{"formula": "Pb2HfZrO6", "sg": "P4mm", "case": "+1% biaxial strain in the (100) plane", "xc": "PBEsol", "electron effective mass [m_e]": 0.33}